wz-ZnO with a cation-site Ca concentration of 25% ((0001) layer biaxially strained by -3%, one Zn₃₆Ca₁₂O₄₈ quasirandom cell, no configurational averaging) was studied in r2SCAN+rVV10, where its average in-plane normal stress, (σ_1 + σ_2)/2, tension positive equals -4.3 GPa.